RhAl (space group Pm3̄m), Au solute, Δμ_i ≤ 0 and vacancy E_f ≥ 0 as the only bounds on the rich limits, no limits from other compounds
functional: optB86b-vdW on r²SCAN geometries
remark: the same calculation in r2SCAN missed its lab check; this route is in doubt
equilibrium activation energy of diffusion by Rh vacancies, from its most stable site (Rh-rich): 6.67 eV
equilibrium activation energy of diffusion by Rh vacancies, from its most stable site (Al-rich): 3.02 eV

RhSi (space group Pnma), Ta solute, Δμ_i ≤ 0 and vacancy E_f ≥ 0 as the only bounds on the rich limits, no limits from other compounds
functional: optB86b-vdW on r²SCAN geometries
remark: the same calculation in r2SCAN missed its lab check; may not be converged with the cell's size; this route is in doubt
equilibrium activation energy of diffusion by Rh vacancies, from its most stable site (Rh-rich): 6.58 eV
equilibrium activation energy of diffusion by Rh vacancies, from its most stable site (Si-rich): 3.61 eV